DFT results

r2SCAN+SOC predicts that the point defect Zr_Y in YRhPtSi2 (Cmme, no. 67) (1 in every 6 substituted) has a ΔE_sub of 1.10 eV.
DFT (LDA) predicts that Fe substituting for Co (site 8 of 8) in Ir3Rh5Co8 (P3m1) (12.5% Fe) has a DOS within ~0.4 eV of E_F of 1.331 states/eV per atom, a spin polarisation near the Fermi level of -13.12 %, a total magnetic moment per cell of 14.55 Bohr magnetons and a maximum local spin moment of 2.400 Bohr magnetons.
DFT-PBEsol predicts that Ra2AsI (R-3m) has an average volume per atom of 43.9 Å³ per atom.
DFT-HSE06 gives W substituting for Zr (13-fold site) in Zr3Ni2Si4 (C2/m) (1 in 9) a DOS within ~0.4 eV of E_F of 0.292 states/eV per atom.
DFT-r2SCAN gives Au2Ag7Ga2 (C2/m, no. 12) a DOS within ~0.4 eV of E_F of 0.254 states/eV per atom.
DFT-r2SCAN predicts that the RuIr2Co2 (10-10) surface (P-3m1, no. 164) (6.9-Å-thick slab) (remark: doubtful) has a net spin moment of 0.76 μB per atom.
DFT (LDA) gives Ge4Si11C (Cm) a DOS within ~0.4 eV of E_F of 0.066 states/eV per atom.
DFT (LDA) gives the KCNSe (010) surface (P21/c, no. 14) (7.5-Å-thick slab) (remark: doubtful: it includes the strain energy of another functional's geometry) a surface energy γ of 0.15 J m⁻².
DFT-PBEsol predicts that Mg3CdIr4Rh4Al4 (P-43m, no. 215) has an average volume per atom of 14.0 Å³ per atom.
HSE12 predicts that Co3Ag2PdSb6 (R-3) has a calculated E_gap of 0.00 eV.
rMS-RPBEl predicts that the (11-20) surface of Hg3S2Se (P3m1) (6.3 Å film) has a calculated smallest direct gap of 0.967 eV.
BEEF-vdW gives the VNbO4 (001) surface (I41/a, no. 88) (12.6-Å-thick slab) (remark: doubtful: it includes the strain energy of another functional's geometry) a surface energy γ of 0.05 J m⁻².
mBJ predicts that In6AlGaPtO8 (F-43m, no. 216) has an average electron effective mass of 0.21 m_e.
HSE06+D3(BJ) predicts that USb2O6 (C2/m) has a calculated smallest direct gap of 2.621 eV.
DFT-PBEsol predicts that the RhPt2Bi4 (001) surface (C2/m, no. 12) (18.2-Å-thick slab) has an electron work function of 4.28 eV.
DFT-r2SCAN gives the (10-10) surface of Hf3C2N (P-3m1) (5.6 Å film) an average nearest-neighbor distance of 2.086 Å, a distance between the top and bottom atomic planes of the slab of 4.332 Å and a shortest interatomic contact of 2.051 Å.
DFT-PBEsol gives the Yb5Si3 (10-11) surface (P63/mcm, no. 193) (4.8-Å-thick slab) a DOS within ~0.2 eV of E_F of 5.188 states/eV per atom.
DFT-r2SCAN predicts that PdSe (P63/mmc, no. 194) has a DOS within ~0.4 eV of E_F of 0.529 states/eV per atom.
DFT-PBEsol gives the (10-11) surface of LaZn2As2 (P-3m1) (9.7 Å film) an electron work function of 3.44 eV.
PBEsol+DMFT predicts that the neutral point defect v_O (4-fold site) in LiNi2IO6 (R3, no. 146) (40-atom simulation cell) has a largest long-lived d-shell local moment in the paramagnetic state of 1.832 Bohr magnetons and a maximum equal-time d-shell moment of 1.896 Bohr magnetons.
DFT-PBEsol predicts that Sb substituting for Sn in SnZrCl6 (R-3) (1 in 4) (remark: doubtful: the moment doesn't fit the electron count, so bands are partly filled on this k-mesh) has a total magnetic moment per cell of 0.752 Bohr magnetons and a maximum local spin moment of 0.160 Bohr magnetons.
DFT-r2SCAN gives HfFeB4 (Cmmm, no. 65) an average volume per atom of 8.6 Å³ per atom.
optB88-vdW predicts that ZrTe2 (C2/m) has a calculated E_gap of 0.00 eV.
DFT-PBEsol gives the neutral point defect C_Ge (site 3 of 3) in Si6CGe5 (P1, no. 1) (36-atom supercell, referenced to the pure elements) an energy of formation of 1.11 eV.